Calculated properties

formula & case & theory & remark & result \\
\hline
Ge in place of Si at the interface of NiSi2(110) on Si(110) & 1.59×10¹⁴ per cm² & DFT (r2SCAN) & an idealized interface; this method failed its lab check & E(impurity at interface) − E(impurity in bulk Si) -0.02 eV; energy of segregation to the interface from within NiSi₂ -0.48 eV; dopant energy difference (NiSi₂ interior minus Si interior) 0.46 eV; electron barrier change due to interface doping, ΦBn(doped) − ΦBn(clean) 0.00 eV \\
tetragonal W₅Si₃(110)/cubic CsAu(110) & - & r2SCAN+rVV10 with HSE06 band edges & this method failed a lab check: a barrier's change between two metals on one substrate & ΦBn -0.04 eV; ΦBp 1.11 eV \\
Fm-3m PbTe(100) on Fm-3m CaO(100) & - & r2SCAN+rVV10 & - & work of separation W_sep 0.49 J m⁻²; smallest cross-interface atomic separation 2.95 angstrom; interfacial dipole shift 1.35 eV \\
α-BiTaO₄(010)/cubic CoAl₂O₄(111) stack & - & r2SCAN+rVV10 & - & work of separation W_sep 1.42 J m⁻²; smallest cross-interface atomic separation 1.80 angstrom; interfacial dipole shift -2.41 eV \\